Sr2PdAg (P2_1/m, no. 11), (010) facet, 6.9 Å thick by DFT (r2SCAN) -> avg. NN distance r_NN 2.969 angstrom, vertical distance between the film's topmost and bottommost nuclei 4.612 angstrom, minimum interatomic distance 2.729 angstrom
InB4Sb5 (Imm2, no. 44), (100) facet, 3.7 Å thick by HSE12 (remark: doubtful: this k-mesh is coarse for a metal) -> VBM depth below vacuum 5.48 eV
Ti4C2PSe (P-6m2, no. 187), (11-20) facet, 8.0 Å thick by DFT (r2SCAN) -> E_surf 2.12 J/m^2
NiCd3 (Pm-3m, no. 221), (111) facet, 9.5 Å thick by DFT-PBEsol (remark: doubtful) -> mean density of states in a window of roughly ±0.2 eV centred on E_F 0.591 states/eV per atom
In2Ga5Sb7 (P1, no. 1), neutral Li at an interstitial site, 28-atom simulation cell by DFT (r2SCAN) -> theoretical largest spacing between adjacent energy levels near the Fermi level 0.244 eV, theoretical energy of the lowest unoccupied state relative to the highest occupied state 0.000 eV
plutonium tribromide (Cmcm, no. 63) by OFR2 (remark: doubtful: it includes the strain energy of another functional's geometry) -> ΔE_f -1.92 eV per atom; vs experiment: formation enthalpy = -187.7 kcal/mol, or -2.035 eV/atom (298 K)
Rb3RhF6 (P-1, no. 2), neutral missing F atom (site 1 of 3), 30-atom host supercell, chemical potentials taken from the elemental phases by hybrid DFT (HSE06) (remark: doubtful: it includes the strain energy of another functional's geometry) -> defect formation energy 4.13 eV
CsAcS2 (R3m, no. 160) by PET-MAD-S 1.6 (machine-learned potential) -> VRH shear modulus G 19.16 GPa, isotropic Young's modulus in the Voigt–Reuss–Hill (VRH) scheme 48.71 GPa, C11 67.96 GPa, C12 26.21 GPa, C13 16.00 GPa, C33 67.74 GPa
ScZrF6 (Fm-3m, no. 225), Lu dopant on a Zr site, substituted fraction x = 1/4 by MS-PBEl -> mean density of states in a window of roughly ±0.4 eV centred on E_F 0.559 states/eV per atom
Ag2CdGeS4 (I-42m), (100) surface, 5.6 Å film by DFT (r2SCAN) -> theoretical electronic band gap 1.56 eV; vs experiment: bulk Ag2CdGeS4 (orthorhombic): band gap = 2.32 eV
HgSbAs (P3m1, no. 156), (11-20) facet, 4.0 Å thick by BEEF-vdW -> CBM depth below vacuum 4.57 eV
Ca6AuSb2 (P-62m, no. 189), (10-10) facet, 14.2 Å thick by hybrid DFT (HSE06) -> theoretical electronic band gap 0.00 eV
CsC (Pnma, no. 62), P dopant on a C site (6-fold site), substituted fraction x = 1/16 by BLYP -> theoretical largest spacing between adjacent energy levels near the Fermi level 1.902 eV, theoretical energy of the lowest unoccupied state relative to the highest occupied state 0.214 eV
Yb2Sn (P6_3/mmc, no. 194), neutral Xe at an interstitial site, 36-atom simulation cell by DFT (r2SCAN) -> maximum change in position of a host atom 2.740 angstrom
Ag2CdGeSe3Te (Amm2, no. 38) by DFT (r2SCAN) -> average volume per atom 28.0 Å³ per atom
MnRh5Cu2 (I4/mmm, no. 139), neutral missing Mn atom, 32-atom simulation cell by HISS -> mean density of states in a window of roughly ±0.4 eV centred on E_F 0.474 states/eV per atom, spin polarization near E_F -4.50 %, total spin magnetic moment of the cell 19.67 Bohr magnetons, largest local spin magnetic moment μ_spin 4.324 Bohr magnetons
Mg14GaSn (P4/mmm, no. 123), neutral Ga self-interstitial, 32-atom simulation cell by DFT (r2SCAN) -> maximum change in position of a host atom 1.188 angstrom
Cs4KAu5 (P4/mmm), (110) surface, 5.9 Å film by DFT (r2SCAN) -> avg. NN distance r_NN 3.438 angstrom, vertical distance between the film's topmost and bottommost nuclei 3.219 angstrom, minimum interatomic distance 3.075 angstrom
Ag7Cu2 (C2/m), neutral Cu-on-Ag antisite (site 2 of 4), 36-atom cell, Cu-rich by optB88-vdW (remark: doubtful: it includes the strain energy of another functional's geometry) -> defect formation energy 0.33 eV
GeSi8C (R3m, no. 160), P dopant on a Si site (site 1 of 8), substituted fraction x = 1/32 by DFT-PBEsol -> mean density of states in a window of roughly ±0.4 eV centred on E_F 0.096 states/eV per atom
hcp ruthenium (P6_3/mmc, no. 194), substitutional Ta atom, substituted fraction x = 1/36 by PET-MAD-S 1.6 (machine-learned potential) -> substitution energy E_sub -0.81 eV
Mg2HgZnS4 (P3m1), (11-20) surface, 9.9 Å film by HSEsol -> theoretical electronic band gap 2.70 eV
RbLiSnBrCl5 (P1) by WC (remark: doubtful: it includes the strain energy of another functional's geometry) -> ΔE_f -1.43 eV per atom
Y2Co12P7 (P-6, no. 174), Sc dopant on an Y site (15-fold site), substituted fraction x = 1/4 by r²SCAN+rVV10 (remark: doubtful: it includes the strain energy of another functional's geometry) -> substitution energy E_sub -0.08 eV